Computed values

r2SCAN gives SmNi2As2 (P4/nmm) a (1/ρ)(dρ/dT) at room temperature of 0.35 % per K, an electrical resistivity at 77 K of 5.7 micro-ohm cm, a 300 K resistivity of a 8 nm line along the most conductive of the three axes of 52 micro-ohm cm, an electronic mean free path λ at room temperature weighted by contribution to the current of 8.6 nm, a Drude momentum relaxation time at room temperature of 11 fs and a Wiedemann–Franz estimate of κe at room temperature of 25 W/(m·K). r2SCAN gives C1 Ru3 Sc1 (Pm3̄m) a (1/ρ)(dρ/dT) at room temperature of 0.38 % per K, an electrical resistivity at 77 K of 1.8 micro-ohm cm, a 300 K resistivity of a 8 nm line along the most conductive of the three axes of 36 micro-ohm cm, an electronic mean free path λ at room temperature weighted by contribution to the current of 11 nm, a Drude momentum relaxation time at room temperature of 18 fs and a Wiedemann–Franz estimate of κe at room temperature of 52 W/(m·K). r2SCAN gives Ga1 Si1 Sr1 (P6̄m2) a (1/ρ)(dρ/dT) at room temperature of 0.34 % per K, an electrical resistivity at 77 K of 53 micro-ohm cm, a 300 K resistivity of a 8 nm line along the most conductive of the three axes of 170 micro-ohm cm, an electronic mean free path λ at room temperature weighted by contribution to the current of 0.98 nm, a Drude momentum relaxation time at room temperature of 1.3 fs and a Wiedemann–Franz estimate of κe at room temperature of 3.4 W/(m·K). r2SCAN predicts that Mn1 Mo4 Ta5 (P4/mmm) has a (1/ρ)(dρ/dT) at room temperature of 0.37 % per K, an electrical resistivity at 77 K of 0.71 micro-ohm cm, a 300 K resistivity of a 8 nm line along the most conductive of the three axes of 14 micro-ohm cm, an electronic mean free path λ at room temperature weighted by contribution to the current of 16 nm, a Drude momentum relaxation time at room temperature of 20 fs and a Wiedemann–Franz estimate of κe at room temperature of 130 W/(m·K). r2SCAN gives Sb3 Te1 Y4 (Pmmm) a (1/ρ)(dρ/dT) at room temperature of 0.36 % per K, an electrical resistivity at 77 K of 3.4 micro-ohm cm, a 300 K resistivity of a 8 nm line along the most conductive of the three axes of 40 micro-ohm cm, an electronic mean free path λ at room temperature weighted by contribution to the current of 15 nm, a Drude momentum relaxation time at room temperature of 20 fs and a Wiedemann–Franz estimate of κe at room temperature of 36 W/(m·K). r2SCAN predicts that Hf3N (P6322) has a (1/ρ)(dρ/dT) at room temperature of 0.36 % per K, an electrical resistivity at 77 K of 13 micro-ohm cm, a 300 K resistivity of a 8 nm line along the most conductive of the three axes of 61 micro-ohm cm, an electronic mean free path λ at room temperature weighted by contribution to the current of 7.1 nm, a Drude momentum relaxation time at room temperature of 16 fs and a Wiedemann–Franz estimate of κe at room temperature of 10 W/(m·K). r2SCAN gives Er1 Rh2 Si2 (I4/mmm) a (1/ρ)(dρ/dT) at room temperature of 0.39 % per K, an electrical resistivity at 77 K of 2.4 micro-ohm cm, a 300 K resistivity of a 8 nm line along the most conductive of the three axes of 23 micro-ohm cm, an electronic mean free path λ at room temperature weighted by contribution to the current of 9.6 nm, a Drude momentum relaxation time at room temperature of 14 fs and a Wiedemann–Franz estimate of κe at room temperature of 40 W/(m·K). r2SCAN gives As2 Au1 Pd1 Sr2 (P6̄m2) a (1/ρ)(dρ/dT) at room temperature of 0.35 % per K, an electrical resistivity at 77 K of 3.5 micro-ohm cm, a 300 K resistivity of a 8 nm line along the most conductive of the three axes of 25 micro-ohm cm, an electronic mean free path λ at room temperature weighted by contribution to the current of 18 nm, a Drude momentum relaxation time at room temperature of 20 fs and a Wiedemann–Franz estimate of κe at room temperature of 38 W/(m·K). r2SCAN gives Ag1 Li2 Pb1 (F4̄3m) a (1/ρ)(dρ/dT) at room temperature of 0.36 % per K, an electrical resistivity at 77 K of 2.4 micro-ohm cm, a 300 K resistivity of a 8 nm line along the most conductive of the three axes of 28 micro-ohm cm, an electronic mean free path λ at room temperature weighted by contribution to the current of 11 nm, a Drude momentum relaxation time at room temperature of 9.6 fs and a Wiedemann–Franz estimate of κe at room temperature of 59 W/(m·K). r2SCAN predicts that Hf4GaGe (I422) has a (1/ρ)(dρ/dT) at room temperature of 0.35 % per K, an electrical resistivity at 77 K of 5.5 micro-ohm cm, a 300 K resistivity of a 8 nm line along the most conductive of the three axes of 28 micro-ohm cm, an electronic mean free path λ at room temperature weighted by contribution to the current of 5.5 nm, a Drude momentum relaxation time at room temperature of 12 fs and a Wiedemann–Franz estimate of κe at room temperature of 23 W/(m·K). r2SCAN predicts that antiperovskite La₃InN has a (1/ρ)(dρ/dT) at room temperature of 0.37 % per K, an electrical resistivity at 77 K of 6.8 micro-ohm cm, a 300 K resistivity of a 8 nm line along the most conductive of the three axes of 58 micro-ohm cm, an electronic mean free path λ at room temperature weighted by contribution to the current of 6.8 nm, a Drude momentum relaxation time at room temperature of 13 fs and a Wiedemann–Franz estimate of κe at room temperature of 18 W/(m·K). PBEsol+SOC gives B2 ScIr (Pm-3m) a (1/ρ)(dρ/dT) at room temperature of 0.37 % per K, an electrical resistivity at 77 K of 0.82 micro-ohm cm, a 300 K resistivity of a 8 nm line along the most conductive of the three axes of 34 micro-ohm cm, an electronic mean free path λ at room temperature weighted by contribution to the current of 78 nm, a Drude momentum relaxation time at room temperature of 110 fs and a Wiedemann–Franz estimate of κe at room temperature of 150 W/(m·K). PBEsol+SOC predicts that Ir1 Pt1 Ti1 Zn1 (I4̄m2) has a (1/ρ)(dρ/dT) at room temperature of 0.36 % per K, an electrical resistivity at 77 K of 1.6 micro-ohm cm, a 300 K resistivity of a 8 nm line along the most conductive of the three axes of 6.1 micro-ohm cm, an electronic mean free path λ at room temperature weighted by contribution to the current of 12 nm, a Drude momentum relaxation time at room temperature of 19 fs and a Wiedemann–Franz estimate of κe at room temperature of 72 W/(m·K). r2SCAN gives Ti3SiC (Cmcm) a (1/ρ)(dρ/dT) at room temperature of 0.43 % per K, an electrical resistivity at 77 K of 2.2 micro-ohm cm, a 300 K resistivity of a 8 nm line along the most conductive of the three axes of 20 micro-ohm cm, an electronic mean free path λ at room temperature weighted by contribution to the current of 4.6 nm, a Drude momentum relaxation time at room temperature of 12 fs and a Wiedemann–Franz estimate of κe at room temperature of 26 W/(m·K). r2SCAN predicts that HfPdGa (P-62c) has a (1/ρ)(dρ/dT) at room temperature of 0.34 % per K, an electrical resistivity at 77 K of 46 micro-ohm cm, a 300 K resistivity of a 8 nm line along the most conductive of the three axes of 100 micro-ohm cm, an electronic mean free path λ at room temperature weighted by contribution to the current of 1.9 nm, a Drude momentum relaxation time at room temperature of 6.5 fs and a Wiedemann–Franz estimate of κe at room temperature of 3.4 W/(m·K). r2SCAN gives CaPd2As2 (I4/mmm) a (1/ρ)(dρ/dT) at room temperature of 0.35 % per K, an electrical resistivity at 77 K of 5.5 micro-ohm cm, a 300 K resistivity of a 8 nm line along the most conductive of the three axes of 27 micro-ohm cm, an electronic mean free path λ at room temperature weighted by contribution to the current of 5.7 nm, a Drude momentum relaxation time at room temperature of 7.5 fs and a Wiedemann–Franz estimate of κe at room temperature of 27 W/(m·K).